Computed values

With ωB97M-V with measured sublimation enthalpies, we obtain for the reaction Ni(Me-amd)2(g) → Ni(s) + 1/2 C2H4(g) + 4 HCN(g) + 3 CH4(g) (Me-amd: N,N'-dimethylacetamidinate) (remark: this method missed its lab check) a reaction enthalpy at 298 K of 2.04 eV.

Calculations on the reaction 2 NiCp2(g) + 13/4 [AlH(CH3)2]2(g) → Ni2Al3(s) + 7/2 Al(CH3)3(g) + 4 CpH(g) + 5/2 CH4(g) with ωB97M(2) with measured sublimation enthalpies and rev-vdW-DF2's formation energy of the solid (remark: the same calculation in ωB97M-V missed its lab check) yield a reaction enthalpy at 298 K of -2.10 eV.